We ran LAK on r²SCAN geometries on an O atom (bonded to 3 In; 3.05 Å from the defect) at an O vacancy (charge +2; the missing O was bonded to 3 In; nearest metals In at 2.2 Å, In at 2.3 Å, In at 2.6 Å, Ga at 3.3 Å and Zn at 3.7 Å) in InGaZnO4 (amorphous, low density, 4.75 g/cm³) (remark: such values missed their lab check; a learned potential made the glass; includes a lasting rearrangement of the glass) and found that its ¹⁷O quadrupole coupling constant (C_Q) is 5.07 MHz.